rutile stannic oxide (P4_2/mnm), vanadium dopant on a Sn site, charge 0, spin 1/2, about D2h symmetry, nucleus: O with 1 V at 1.95 Å and 2 Sn at 2.10 Å, 1.95 Å from the atom with the most spin, mean of 2 alike
functional: r2SCAN on HSE06 geometries
remark: in a test radical the isotropic part was over 25% off the all-electron value
isotropic ¹⁷O hyperfine constant A_iso: 5.16 MHz
¹⁷O dipolar hyperfine coupling T (A∥ = a_iso + 2T): 1.11 MHz

corundum (aluminum oxide), Si dopant on an Al site next to a Ge dopant on an Al site, charge -1, spin 1/2, about C3 symmetry, nucleus: O with 3 Al at 1.80 to 1.87 Å and 1 Ge at 2.04 Å, 2.04 Å from the atom with the most spin, mean of 3 alike
functional: HSE06
remark: this charge is never the stable one
isotropic ¹⁷O hyperfine constant A_iso: 7.47 MHz
¹⁷O dipolar hyperfine coupling T (A∥ = a_iso + 2T): -3.74 MHz
electric quadrupole interaction constant eQV_zz/h of O-17: -2.38 MHz
asymmetry parameter of the electric-field-gradient (EFG) tensor: 0.83
Voronoi atomic spin population ρ: 0.024 electrons
s-projected spin magnetization within the atom's PAW sphere: -0.001 electrons

wurtzite zinc(II) oxide (P6_3mc), Mo dopant on a Zn site, charge +3, spin 1/2, about Cs symmetry, nucleus: O with 3 Zn at 1.95 to 1.98 Å and 1 Mo at 2.16 Å, 2.16 Å from the atom with the most spin
functional: DD-PBE0 on HSE06 geometries
isotropic ¹⁷O hyperfine constant A_iso: 2.35 MHz
¹⁷O dipolar hyperfine coupling T (A∥ = a_iso + 2T): -1.86 MHz
Voronoi atomic spin population ρ: 0.016 electrons

periclase (magnesia), Cr dopant on a Mg site, charge +2, spin 1, about C2h symmetry, nucleus: O with 1 Cr at 1.92 Å and 5 Mg at 2.14 to 2.35 Å, 1.92 Å from the atom with the most spin, mean of 4 alike
functional: r2SCAN on HSE06 geometries
remark: in a test radical the isotropic part was over 25% off the all-electron value
isotropic ¹⁷O hyperfine constant A_iso: 0.00 MHz
¹⁷O dipolar hyperfine coupling T (A∥ = a_iso + 2T): -3.95 MHz

β-gallium(III) oxide, N dopant on an O site next to a Li dopant on a Ga site, charge 0, spin 1/2, on the O site with 3 Ga at a mean 1.91 Å and the Ga site with 6 O at a mean 2.00 Å, about C1 symmetry, nucleus: O with 3 Ga at 1.83 to 1.94 Å, 2.83 Å from the atom with the most spin
functional: r2SCAN on HSE06 geometries
remark: in a test radical the isotropic part was over 25% off the all-electron value
isotropic ¹⁷O hyperfine constant A_iso: -7.30 MHz
¹⁷O dipolar hyperfine coupling T (A∥ = a_iso + 2T): -3.67 MHz

low quartz (silicon dioxide), Cu in an interstitial position next to a Ge dopant on a Si site, charge 0, spin 1/2, about C1 symmetry, nucleus: O with 1 Si at 1.60 Å and 1 Ge at 1.81 Å, 3.2 Å from the atom with the most spin
functional: PBEsol on HSE06 geometries
remark: this charge is never the stable one
isotropic ¹⁷O hyperfine constant A_iso: -65.9 MHz
¹⁷O dipolar hyperfine coupling T (A∥ = a_iso + 2T): -19.2 MHz
electric quadrupole interaction constant eQV_zz/h of O-17: -4.50 MHz
Voronoi atomic spin population ρ: 0.119 electrons

HfZrO4 (HZO) (Pc), W dopant on a Hf site next to a F dopant on an O site, polar orthorhombic phase, Hf and Zr in alternate (001) planes, charge 0, spin 3/2, on the O site with 2 Hf and 1 Zr at a mean 2.11 Å, about C1 symmetry, nucleus: O with 2 Zr at 2.01 to 2.14 Å and 1 W at 2.06 Å, 2.06 Å from the atom with the most spin
functional: PBEsol on HSE06 geometries
isotropic ¹⁷O hyperfine constant A_iso: -0.94 MHz
¹⁷O dipolar hyperfine coupling T (A∥ = a_iso + 2T): 1.95 MHz
Voronoi atomic spin population ρ: 0.120 electrons

ferroelectric orthorhombic hafnia, N dopant on an O site next to an Al dopant on a Hf site, charge -1, spin 1/2, on the O site with 3 Hf at a mean 2.10 Å, about C1 symmetry, nucleus: O with 3 Hf at 2.02 to 2.16 Å, 2.69 Å from the atom with the most spin
functional: r2SCAN on HSE06 geometries
remark: the electron may be partly the host's own; in a test radical the isotropic part was over 25% off the all-electron value
isotropic ¹⁷O hyperfine constant A_iso: -17.2 MHz
¹⁷O dipolar hyperfine coupling T (A∥ = a_iso + 2T): -7.81 MHz

rutile titania, Mg dopant on a Ti site next to a Mg dopant on a Ti site, charge -1, spin 1/2, about C1 symmetry, nucleus: O with 3 Ti at 1.90 to 2.01 Å, 2.53 Å from the atom with the most spin
functional: HSE06
remark: this charge is never the stable one
isotropic ¹⁷O hyperfine constant A_iso: -2.84 MHz
¹⁷O dipolar hyperfine coupling T (A∥ = a_iso + 2T): -2.17 MHz
Voronoi atomic spin population ρ: 0.010 electrons
p-projected spin magnetization within the atom's PAW sphere: 0.010 electrons

quartz-type germania, S dopant on an O site, charge +1, spin 1/2, about C1 symmetry, nucleus: O with 2 Ge at 1.74 to 1.75 Å, 2.98 Å from the atom with the most spin
functional: DD-PBE0 on HSE06 geometries
remark: a lower, rearranged state exists
isotropic ¹⁷O hyperfine constant A_iso: -9.96 MHz
¹⁷O dipolar hyperfine coupling T (A∥ = a_iso + 2T): -3.98 MHz
electric quadrupole interaction constant eQV_zz/h of O-17: -7.48 MHz
Voronoi atomic spin population ρ: 0.024 electrons

monoclinic zirconium dioxide (P2_1/c), O interstitial next to a Si dopant on a Zr site, charge +1, spin 1/2, about C1 symmetry, nucleus: O with 1 O at 1.32 Å and 2 Zr at 2.24 to 2.55 Å, 1.32 Å from the atom with the most spin
functional: HSE06
isotropic ¹⁷O hyperfine constant A_iso: -29.2 MHz
¹⁷O dipolar hyperfine coupling T (A∥ = a_iso + 2T): -63.5 MHz
electric quadrupole interaction constant eQV_zz/h of O-17: -15.0 MHz
asymmetry parameter of the electric-field-gradient (EFG) tensor: 0.81
Voronoi atomic spin population ρ: 0.352 electrons
s-projected spin magnetization within the atom's PAW sphere: 0.006 electrons

C-type yttria, Al dopant on an Y site, charge -1, spin 1/2, on the Y site with 6 O at a mean 2.28 Å, about C1 symmetry, nucleus: O with 1 Al at 1.85 Å and 3 Y at 2.42 to 2.47 Å, 2.47 Å from the atom with the most spin
functional: DD-PBE0 on HSE06 geometries
isotropic ¹⁷O hyperfine constant A_iso: -20.5 MHz
¹⁷O dipolar hyperfine coupling T (A∥ = a_iso + 2T): -2.24 MHz
electric quadrupole interaction constant eQV_zz/h of O-17: -2.46 MHz
Voronoi atomic spin population ρ: 0.042 electrons

hexagonal La2O3 (P-3m1), Cr on La's site, charge -1, spin 2, about C1 symmetry, nucleus: O with 1 Cr at 2.00 Å and 3 La at 2.34 to 2.49 Å, 2.0 Å from the atom with the most spin, mean of 2 alike
functional: DD-PBE0 on HSE06 geometries
isotropic ¹⁷O hyperfine constant A_iso: 1.22 MHz
¹⁷O dipolar hyperfine coupling T (A∥ = a_iso + 2T): 1.19 MHz
electric quadrupole interaction constant eQV_zz/h of O-17: -1.46 MHz
Voronoi atomic spin population ρ: 0.048 electrons

HfSiO4 (I41/amd), Cu on Hf's site, charge -1, spin 1, about C2v symmetry, nucleus: O with 1 Si at 1.63 Å, 1 Cu at 1.99 Å and 1 Hf at 2.26 Å, 1.99 Å from the atom with the most spin, mean of 2 alike
functional: PBEsol on HSE06 geometries
isotropic ¹⁷O hyperfine constant A_iso: -30.9 MHz
¹⁷O dipolar hyperfine coupling T (A∥ = a_iso + 2T): -10.4 MHz
electric quadrupole interaction constant eQV_zz/h of O-17: 4.58 MHz
Voronoi atomic spin population ρ: 0.126 electrons

bixbyite indium(III) oxide (Ia-3), Mo dopant on an In site, charge +2, spin 1/2, on the In site with 6 O at a mean 2.19 Å, about C2 symmetry, nucleus: O with 1 Mo at 1.93 Å and 3 In at 2.29 to 2.36 Å, 1.93 Å from the atom with the most spin, mean of 2 alike
functional: HSE06
isotropic ¹⁷O hyperfine constant A_iso: -2.92 MHz
¹⁷O dipolar hyperfine coupling T (A∥ = a_iso + 2T): -7.95 MHz
electric quadrupole interaction constant eQV_zz/h of O-17: 2.60 MHz
asymmetry parameter of the electric-field-gradient (EFG) tensor: 0.02
Voronoi atomic spin population ρ: 0.048 electrons
p-projected spin magnetization within the atom's PAW sphere: 0.021 electrons